Simulation summary

According to rev-vdW-DF2, CH3N(CH2)CH2 adsorbed on the Ni (111) facet has a nearest-neighbour C_ads–Ni_surf distance of 1.96 angstrom, a nearest-neighbour N_ads–Ni_surf distance of 1.95 angstrom and a longest C-N bond length in the adsorbate of 1.48 angstrom.